Computed values

LiIr (space group P-6m2), r2SCAN structure; HSE06 + Boltzmann transport with a constant mean free path (remark: the same calculation in r2SCAN missed its lab check; so anisotropic that a polycrystal's value can lie far from the mean; numerically unsure, as it hardly conducts in one direction); ordinary Hall effect (OHE) coefficient in a weak a-axis magnetic field at 295 K (negative for electrons): 3.81 ×10⁻¹⁰ m³/C; 295 K low-field ordinary Hall coefficient (B along c, electrons negative, holes positive): 1.23 ×10⁻¹⁰ m³/C; orientationally averaged weak-field ordinary Hall coefficient at 295 K: 2.95 ×10⁻¹⁰ m³/C